Calculated properties

With a mean-field microkinetic model on r2SCAN+rVV10//rev-vdW-DF2 (worse than guessing on published processes), we obtain for thermal ALD TiSi2 on an Si-terminated C49-TiSi2 (021) substrate (a < c < b axis convention), with a Ti(CH3)Cl3 dose followed in turn by SiH4 and H2 doses (doses: 10 Pa for 2 s then 100 Pa for 10 s then 100 Pa for 10 s, with 5 s purges) (remark: this model missed its lab check; the model has no sink for the precursor's carbon, so any that stays limits growth; no growth of TiSi2, with solid SiC favoured; that may be false, as this functional puts deposition too far uphill) a net number of Si atoms deposited per unit area per cycle at 400 °C of 0.0071 atoms/nm² and a net number of Ti atoms deposited per unit area per cycle at 400 °C of 0.00 atoms/nm².